r2SCAN run on Zr (P63/mmc), Cd on Zr's site finished: magnetic moment of Cd = 0 μB, relaxation volume = -4.3 Å³, shortest Cd-Zr distance = 3.17 Å
r2SCAN run on TaSi2 (P6222), Cd migration by the interstitial mechanism finished: magnetic moment of Cd (in the lowest state) = 0 μB, relaxation volume (in the lowest state) = 26.3 Å³, shortest Cd-Si distance (in the lowest state) = 2.52 Å, shortest Cd-Ta distance (in the lowest state) = 2.72 Å